We ran r2SCAN+rVV10 on a zero-bias junction of FE HfO₂(001) (Pca2_1) with O-terminated RuO₂(100) on both sides (8 cation planes thick, rutile RuO2 strained to fit the film, abrupt single-domain model, polarization counted from cubic fluorite, polarized from bottom to top, with one O moved from the film's outermost layer into the electrode at the top interface, one per 79 Å², neutral cell) (remark: not checked against measurements; an electrode reconstructed) and found that its defect-induced change in total Bader electron population of the bottom electrode's host atoms is 0.04, its electron donation from the defect to the top electrode (TE) atoms by Bader partitioning is 0.17, its Bader charge of the displaced O is -0.63 e and its d_pen of the moved O past the electrode's first metal plane is 1.83 Å.
We ran r2SCAN+rVV10 on a shorted capacitor of polar (Pca21) ZrO2 (001) between IrAl(110) electrodes (8 cation planes thick, CsCl-type IrAl strained to fit the film, abrupt single-domain model, polarization counted from cubic fluorite, polarized from bottom to top, with one O moved from the film's outermost layer into the electrode at the top interface, one per 80 Å², neutral cell) (remark: not checked against measurements) and found that its defect-induced change in total Bader electron population of the bottom electrode's host atoms is 0.08, its electron donation from the defect to the top electrode (TE) atoms by Bader partitioning is -0.65, its Bader charge of the displaced O is -1.39 e and its d_pen of the moved O past the electrode's first metal plane is 1.49 Å.